With DFT (r2SCAN), we obtain for an O atom (bonded to 3 In and 1 Zn; 3.06 Å from the defect) at an O vacancy (charge +2; the missing O was bonded to 4 In and 1 Zn; nearest metals In at 2.3 Å, In at 2.3 Å, Zn at 2.4 Å, In at 2.4 Å and In at 2.5 Å) in a-InZnO (In:Zn = 2:1) (remark: such values missed their lab check; a learned potential made the glass) a C_Q (e²qQ/h) of ¹⁷O of -3.33 MHz and a quadrupolar asymmetry parameter η_Q of 0.67. Calculations on an O atom (bonded to 3 Ga; 3.53 Å from the defect) at an O vacancy (charge 0; the missing O was bonded to 2 Ga and 1 Zn; nearest metals Ga at 1.5 Å, Ga at 1.6 Å, Zn at 2.7 Å, Ga at 3.0 Å and Ga at 3.5 Å) in a-In–Ga–Zn–O with cation ratio In:Ga:Zn = 1:4:1 with DFT (r2SCAN) (remark: such values missed their lab check; a learned potential made the glass) yield a C_Q (e²qQ/h) of ¹⁷O of 6.22 MHz and a quadrupolar asymmetry parameter η_Q of 0.29. With LAK on r2SCAN geometries, we obtain for an O atom (bonded to 1 In and 2 Ga; 3.40 Å from the defect) at an O vacancy (charge 0; the missing O was bonded to 3 Ga; nearest metals Ga at 1.4 Å, Ga at 1.7 Å, Ga at 2.1 Å, Ga at 3.1 Å and Ga at 3.6 Å) in a-InGaO (In:Ga = 1:5) (remark: such values missed their lab check; a learned potential made the glass) a C_Q (e²qQ/h) of ¹⁷O of 4.87 MHz. Calculations on an O atom (bonded to 1 Ga and 2 Zn; 1.67 Å from the defect) at interstitial H (charge +1; as a hydroxyl; nearest metals Zn at 2.4 Å, Ga at 2.4 Å, Zn at 2.5 Å, Zn at 2.7 Å and Ga at 2.9 Å) in amorphous Ga-Zn oxide (Ga:Zn = 1:2) with HSE06 on r2SCAN geometries (remark: such values missed their lab check; a learned potential made the glass; the sign means little, as η is near 1) yield a C_Q (e²qQ/h) of ¹⁷O of 2.76 MHz. With DFT (r2SCAN), we obtain for an O atom (bonded to 2 Ga and 1 Zn; 3.01 Å from the defect) at an O vacancy (charge 0; the missing O was bonded to 3 Ga; nearest metals Ga at 1.5 Å, Ga at 1.6 Å, Ga at 2.1 Å, Ga at 3.6 Å and Ga at 3.7 Å) in amorphous Ga-Zn oxide (Ga:Zn = 5:1) (remark: such values missed their lab check; a learned potential made the glass) a C_Q (e²qQ/h) of ¹⁷O of 5.60 MHz and a quadrupolar asymmetry parameter η_Q of 0.08. With HSE06 on r2SCAN geometries, we obtain for an O atom (bonded to 2 In and 2 Zn; 3.83 Å from the defect) at interstitial H (charge -1; as H on metal; nearest metals Zn at 1.9 Å, In at 1.9 Å, Zn at 2.1 Å, Zn at 2.2 Å and In at 3.4 Å) in a-In–Ga–Zn–O with cation ratio In:Ga:Zn = 2:1:3 (remark: such values missed their lab check; a learned potential made the glass; usually not the lowest form at this charge; includes a lasting rearrangement of the glass) a C_Q (e²qQ/h) of ¹⁷O of 2.48 MHz. Calculations on an O atom (bonded to 2 Ga and 1 Zn at 1.84 to 1.95 Å) in amorphous Ga-Zn oxide (Ga:Zn = 1:1) (defect-free, quenched sample 5) with DFT (r2SCAN) (remark: such values missed their lab check; a learned potential made the glass) yield a C_Q (e²qQ/h) of ¹⁷O of 6.51 MHz and a quadrupolar asymmetry parameter η_Q of 0.24. With HSE06 on r2SCAN geometries, we obtain for an O atom (bonded to 2 In and 1 Ga; 3.98 Å from the defect) at interstitial H (charge -1; as H on metal; nearest metals In at 1.8 Å, Ga at 2.5 Å, Zn at 2.7 Å, In at 3.0 Å and Ga at 3.1 Å) in a-In–Ga–Zn–O with cation ratio In:Ga:Zn = 3:2:1 (remark: such values missed their lab check; a learned potential made the glass; usually not the lowest form at this charge) a C_Q (e²qQ/h) of ¹⁷O of 3.72 MHz. With DFT (r2SCAN), we obtain for an O atom (bonded to 4 In; 3.44 Å from the defect) at an O vacancy holding two H (charge +2; as one H on metal and a hydroxyl; the missing O was bonded to 1 In and 2 Ga; nearest metals Ga at 1.9 Å, Ga at 2.2 Å, In at 2.8 Å, In at 3.4 Å and In at 3.5 Å) in a-In–Ga–Zn–O with cation ratio In:Ga:Zn = 3:1:1 (remark: such values missed their lab check; a learned potential made the glass) a C_Q (e²qQ/h) of ¹⁷O of 1.50 MHz and a quadrupolar asymmetry parameter η_Q of 0.68. Calculations on an O atom (bonded to 4 In at 2.09 to 2.31 Å) in amorphous In-Ga oxide (In:Ga = 3:1) (defect-free, quenched sample 8) with HSE06 on r2SCAN geometries (remark: such values missed their lab check; a learned potential made the glass) yield a C_Q (e²qQ/h) of ¹⁷O of 1.58 MHz. Calculations on an O atom (bonded to 2 In and 2 Zn at 1.96 to 2.25 Å) in a-In–Ga–Zn–O with cation ratio In:Ga:Zn = 2:1:2 (defect-free, quenched sample 7) with DFT (r2SCAN) (remark: such values missed their lab check; a learned potential made the glass) yield a C_Q (e²qQ/h) of ¹⁷O of 1.36 MHz and a quadrupolar asymmetry parameter η_Q of 0.36. Calculations on an O atom (bonded to 1 In, 1 Ga and 1 Zn; 3.55 Å from the defect) at an O vacancy (charge +2; the missing O was bonded to 1 In, 1 Ga and 2 Zn; nearest metals Ga at 2.5 Å, In at 2.6 Å, Zn at 2.6 Å, Zn at 3.4 Å and Ga at 3.5 Å) in a-In–Ga–Zn–O with cation ratio In:Ga:Zn = 1:2:1 with HSE06 on r2SCAN geometries (remark: such values missed their lab check; a learned potential made the glass) yield a C_Q (e²qQ/h) of ¹⁷O of 5.50 MHz.